Computed values

SnSO5 (Pnma) / LDA (remark: doubtful: it includes the strain energy of another functional's geometry) / E_f -1.62 eV/atom
Sr2Ni2O5 (P4/mmm) / PBE / E_f -1.63 eV/atom
AlIn2GaAs2Bi2 (Pmm2, No. 25) / PBEsol / E_f -0.05 eV/atom
Si2CO6 (C2) / PBEsol / E_f -2.23 eV/atom
AlGaNP (P3m1, No. 156) / PET-OMat-S (machine-learned potential) / E_f -0.41 eV/atom
Sm2Te3 (Pnma, No. 62) / LDA / E_f -1.37 eV/atom
InBSb2 (P3m1, No. 156) / PBEsol / E_f 0.45 eV/atom
Ga4TiLa (P6/mmm, No. 191) / PET-OMat-S (machine-learned potential) / E_f -0.45 eV/atom
Ni3RuGe2Si2 (Pm, No. 6) / MACE-MPA-0 (machine-learned potential) / E_f -0.42 eV/atom
Sn8NiY4 (Pmm2, No. 25) / PBE / E_f -0.58 eV/atom
Ga4ZnCdO8 (F-43m, No. 216) / MACE-MPA-0 (machine-learned potential) / E_f -1.85 eV/atom
NiCu2Ti (F-43m) / PBEsol / E_f -0.16 eV/atom
PbRh6Ge (P-6m2, No. 187) / SevenNet-l3i5 (machine-learned potential) / E_f -0.09 eV/atom
ZnSiCl6 (R-3, No. 148) / WC (remark: doubtful: it includes the strain energy of another functional's geometry) / E_f -0.98 eV/atom
NiCo2Fe3 (P-3m1, No. 164) / vdW-DF-cx (remark: doubtful: it includes the strain energy of another functional's geometry) / E_f 0.03 eV/atom
ZnCoFe2 (P4/mmm, No. 123) / PET-OMat-S (machine-learned potential) / E_f 0.00 eV/atom
MnCoTe2 (P-3m1, No. 164) / PET-OMat-S (machine-learned potential) / E_f -0.10 eV/atom
IrNiSi2 (Pmm2) / PBEsol / E_f -0.59 eV/atom
KLuSn2O6 (P4/mmm) / MACE-MPA-0 (machine-learned potential) / E_f -2.13 eV/atom
Ge2Se3S, sheet / PET-OMat-S (machine-learned potential) / E_f -0.14 eV/atom
Co11Ru (Pmm2, No. 25) / PBE / E_f 0.05 eV/atom
PbGeC2 (P-4m2, No. 115) / PBEsol / E_f 0.99 eV/atom
Co4YCeSi4 (C2/m, No. 12) / LDA / E_f -0.88 eV/atom
Pb3Ru4Si (R3, No. 146) / RPBE (remark: doubtful: it includes the strain energy of another functional's geometry) / E_f 0.35 eV/atom